Calculated properties

With DFT-r2SCAN, we obtain for an O atom (bonded to 1 In and 3 Ga; 2.81 Å from the defect) at an O vacancy (charge 0; the missing O was bonded to 1 In, 1 Ga and 1 Zn; nearest metals Ga at 1.8 Å, In at 2.1 Å, Zn at 2.4 Å, Ga at 2.8 Å and Ga at 3.2 Å) in amorphous InGaZnO₄ (a-InGaZnO₄) (remark: such values missed their lab check; a learned potential made the glass; it may ionize in a larger cell) a ¹⁷O quadrupole coupling constant (C_Q) of 2.84 MHz and an asymmetry parameter η of the electric field gradient tensor of 0.29.